First-principles data

HSE06 ΔSCF gives an In atom (bonded to 4 O at 2.06 to 2.17 Å; 2.6 Å from the defect's centre; 3.0 Å into the amorphous In2O3 from the interface) at an O vacancy with 2 N in place of 2 O beside it (charge +2; 0.6 Å into the amorphous In2O3 from the interface) in a stack of amorphous HfO2 on amorphous In2O3 (remark: atoms' shifts narrowly missed their lab check; one small model of the interface; includes a wider rearrangement of the stack) a core-level In 3d binding-energy shift (relative to the mean line inside the amorphous In2O3 without the defect) of 0.66 eV.
HSE06 ΔSCF on r2SCAN geometries predicts that an In atom (neighbours O at 2.12, 2.12, 2.19, 2.22, 2.24 and 2.49 Å; nearest metal Ga at 3.13 Å) in non-crystalline In–Ga–Zn oxide with [In]:[Ga]:[Zn] = 3:2:1 (defect-free, melt-quenched sample 3) (remark: not checked against measurements; a learned potential made the glass) has a core-level In 3d binding-energy shift (relative to its element's mean in the defect-free film) of 0.26 eV.
HSE06 ΔSCF predicts that an In atom (bonded to 6 O at 2.12 to 2.47 Å; bonded to the added O; 0.5 Å into the amorphous InGaZn4O7 from the interface) at interstitial O (charge -2; 0.3 Å into the amorphous Al2O3 from the interface) in a stack of a-Al<sub>2</sub>O<sub>3</sub>/a-InGaZn<sub>4</sub>O<sub>7</sub> stack (remark: atoms' shifts narrowly missed their lab check; one small model of the interface; includes a wider rearrangement of the stack; atoms move off their sites) has a core-level In 3d binding-energy shift (relative to the mean line inside the amorphous InGaZn4O7 without the defect) of 0.14 eV.
r2SCAN ΔSCF predicts that Na on In's site in zinc-blende InP (F-43m) (charge -2, atom: In with 4 P at 2.50 to 2.58 Å, 4.2 Å from the defect) (remark: such values missed their lab check, which had only other elements; one k-point can split like atoms by about 0.3 eV) has a core-level In 3d binding-energy shift (relative to the perfect crystal) of -0.58 eV, an initial-state part of the In 3d shift (relative to the perfect crystal) of -0.58 eV and a final-state (screening) part of the In 3d shift (relative to the perfect crystal) of 0.00 eV.
LAK ΔSCF on r2SCAN geometries predicts that an In atom (neighbours O at 2.16, 2.22, 2.29, 2.30 and 2.36 Å; H at 1.80 Å; nearest metal In at 3.29 Å; 1.8 Å from the defect) at interstitial H (charge -1; as H on metal; nearest metals In at 1.8 Å, In at 2.2 Å, In at 2.8 Å, Ga at 3.6 Å and In at 3.6 Å) in non-crystalline In–Ga–Zn oxide with [In]:[Ga]:[Zn] = 3:1:1 (remark: not checked against measurements; a learned potential made the glass; the structure isn't a minimum in HSE06; usually not the lowest form at this charge; includes a lasting rearrangement of the glass; without the cell's charged background, about 0.2 eV higher per unit of positive charge) has a core-level In 3d binding-energy shift (relative to its element's mean in the defect-free film) of 0.04 eV.
LAK ΔSCF on r2SCAN geometries gives an In atom (with a share of the trapped electrons; neighbours O at 2.08, 2.22 and 2.26 Å; nearest metal In at 2.93 Å; 3.18 Å from the defect) at interstitial H (charge -1; as a hydroxyl; nearest metals In at 2.4 Å, In at 2.6 Å, In at 2.6 Å, In at 2.9 Å and In at 2.9 Å) in a-In<sub>2</sub>O<sub>3</sub> (remark: not checked against measurements; a learned potential made the glass; it may ionize in a larger cell; metals trap two of the electrons, and in HSE06 such forms are almost never as stable as charge +1; includes a lasting rearrangement of the glass; without the cell's charged background, about 0.2 eV higher per unit of positive charge) a core-level In 3d binding-energy shift (relative to its element's mean in the defect-free film) of -0.29 eV.
HSE06 ΔSCF on r2SCAN geometries gives an In atom (with a share of the trapped electrons; neighbours O at 2.11, 2.13, 2.16 and 2.30 Å; nearest metal In at 2.77 Å; 2.87 Å from the defect) at interstitial H (charge -1; as a hydroxyl; nearest metals Ga at 2.4 Å, Ga at 2.4 Å, Ga at 2.5 Å, Ga at 2.7 Å and In at 2.9 Å) in amorphous In-Ga-O with In:Ga = 1:2 (remark: not checked against measurements; a learned potential made the glass; metals trap two of the electrons, and in HSE06 such forms are almost never as stable as charge +1; includes a lasting rearrangement of the glass; without the cell's charged background, about 0.2 eV higher per unit of positive charge) a core-level In 3d binding-energy shift (relative to its element's mean in the defect-free film) of -0.30 eV.
HSE06 ΔSCF on r2SCAN geometries predicts that an In atom (with a share of the trapped electrons; neighbours O at 2.09, 2.16, 2.31 and 2.54 Å; nearest metal In at 2.83 Å; 4.63 Å from the defect) at interstitial H (charge -1; as a hydroxyl; nearest metals In at 2.6 Å, Ga at 2.6 Å, In at 2.7 Å, Ga at 2.8 Å and In at 2.8 Å) in non-crystalline In–Ga–Zn oxide with [In]:[Ga]:[Zn] = 2:3:1 (remark: not checked against measurements; a learned potential made the glass; metals trap two of the electrons, and in HSE06 such forms are almost never as stable as charge +1; includes a lasting rearrangement of the glass; without the cell's charged background, about 0.2 eV higher per unit of positive charge) has a core-level In 3d binding-energy shift (relative to its element's mean in the defect-free film) of -0.11 eV.
HSE06 ΔSCF on r2SCAN geometries predicts that an In atom (neighbours O at 2.11, 2.11, 2.14 and 2.19 Å; H at 1.88 Å; nearest metal Zn at 2.88 Å; 1.88 Å from the defect) at interstitial H (charge -1; as H on metal; nearest metals In at 1.9 Å, Zn at 2.0 Å, In at 2.2 Å, In at 3.2 Å and In at 3.2 Å) in amorphous In-Zn-O with In:Zn = 1:2 (remark: not checked against measurements; a learned potential made the glass; usually not the lowest form at this charge; without the cell's charged background, about 0.2 eV higher per unit of positive charge) has a core-level In 3d binding-energy shift (relative to its element's mean in the defect-free film) of -0.20 eV.
r2SCAN ΔSCF gives an In atom (with a share of the trapped electrons; neighbours O at 2.11, 2.14, 2.26 and 2.46 Å; nearest metal In at 2.83 Å; 1.69 Å from the defect) at an O vacancy with one H 4.6 Å away (charge -1; as H on metal; the missing O was bonded to 3 In and 1 Zn; the metals nearest to the vacant site are In at 1.7 Å, In at 2.3 Å, In at 2.5 Å, In at 2.5 Å and Zn at 3.5 Å) in amorphous In-Zn-O with In:Zn = 1:1 (remark: not checked against measurements; a learned potential made the glass; it may ionize in a larger cell; metals trap two of the electrons, and in HSE06 such forms are almost never as stable as charge +1; without the cell's charged background, about 0.2 eV higher per unit of positive charge) a core-level In 3d binding-energy shift (relative to its element's mean in the defect-free film) of -0.57 eV.
LAK ΔSCF on r2SCAN geometries predicts that an In atom (neighbours O at 2.01, 2.13, 2.14, 2.16 and 2.23 Å; nearest metal In at 3.15 Å) in amorphous In-Ga-O with In:Ga = 1:5 (defect-free, melt-quenched sample 5) (remark: not checked against measurements; a learned potential made the glass) has a core-level In 3d binding-energy shift (relative to its element's mean in the defect-free film) of 0.10 eV.
r2SCAN ΔSCF on HSE06 geometries predicts that an In atom (bonded to 5 O at 1.97 to 2.34 Å; 3.1 Å from the defect's centre; 0.4 Å into the amorphous SiO2 from the interface) at an O vacancy with added H and F (charge +2; 0.3 Å into the amorphous InGaZnO4 from the interface) in a stack of a-SiO<sub>2</sub>/a-InGaZnO<sub>4</sub> stack (remark: atoms' shifts narrowly missed their lab check; one small model of the interface; includes a wider rearrangement of the stack; includes this model's interface dipole) has a core-level In 3d binding-energy shift (relative to the mean line inside the amorphous InGaZnO4 without the defect) of 0.87 eV.